DFT results

HfSSe, neutral hafnium vacancy defect (Vac_Hf) in a sheet, cell size N_atoms = 36 / PBEsol / thickness between the outermost atoms: 3.131 Å / average outward movement of the atoms coordinating the defect site: 0.124 Å / max. displacement of host atoms: 0.278 Å
LuLaTe6, selenium on the tellurium site (Se_Te) (next to 1 La and 4 Lu) in a sheet, with 4.17% selenium and +2.4% equibiaxial strain in the sheet plane / PBEsol / thickness between the outermost atoms: 8.987 Å / average distance from the dopant site to its 5 nearest neighbors: 3.133 Å / relative change in area per atom: 0.000 %
GeIn2Te4, neutral Ge vacancy in a sheet, 28-atom cell / r2SCAN / thickness between the outermost atoms: 10.33 Å / average outward movement of the atoms coordinating the defect site: -0.024 Å / max. displacement of host atoms: 0.313 Å
TiH2, film with its surfaces parallel to the (101) planes, thickness of about 8 Å, with substitution of the outermost H by F / PBEsol / thickness between the outermost atoms: 7.392 Å / nearest-neighbour distance from a substitution site to the rest of the slab: 2.112 Å
WSSe, bismuth on the selenium site (Bi_Se) in a sheet, dopant: Bi, 25% / r2SCAN / thickness between the outermost atoms: 3.736 Å / average distance from the dopant site to its 3 nearest neighbors: 2.877 Å / relative change in area per atom: 0.435 %
BAs in Fmm2, sheet, 3 layers / rVV10 (remark: doubtful) / thickness between the outermost atoms: 7.818 Å / average spacing between adjacent layers: 3.909 Å
NbSe2, neutral Se-on-Nb antisite in a sheet, 36-atom cell / PBE / thickness between the outermost atoms: 3.451 Å / average outward movement of the atoms coordinating the defect site: -0.061 Å / max. displacement of host atoms: 0.209 Å
TaS2, neutral sulfur-on-tantalum antisite (S_Ta) in a sheet, cell size N_atoms = 36 / PBEsol / thickness between the outermost atoms: 3.362 Å / average outward movement of the atoms coordinating the defect site: 0.104 Å / max. displacement of host atoms: 0.239 Å
WSeTe, neutral selenium vacancy defect (Vac_Se) in a sheet, cell size N_atoms = 36 / PBEsol / thickness between the outermost atoms: 3.705 Å / average outward movement of the atoms coordinating the defect site: -0.073 Å / max. displacement of host atoms: 0.184 Å
TaMoSe4, bismuth on the tantalum site (Bi_Ta) in a sheet, dopant: Bi, 25% / PBE / thickness between the outermost atoms: 3.472 Å / average distance from the dopant site to its 6 nearest neighbors: 2.847 Å / relative change in area per atom: 3.678 %
TiSSe, neutral sulfur-on-selenium antisite (S_Se) in a sheet, cell size N_atoms = 36 / PBEsol / thickness between the outermost atoms: 2.991 Å / average outward movement of the atoms coordinating the defect site: -0.027 Å / max. displacement of host atoms: 0.029 Å
SnGeSe4, indium on the germanium site (In_Ge) in a sheet, dopant: In, 16.7% / PBE / thickness between the outermost atoms: 3.274 Å / average distance from the dopant site to its 6 nearest neighbors: 2.781 Å / relative change in area per atom: 0.548 %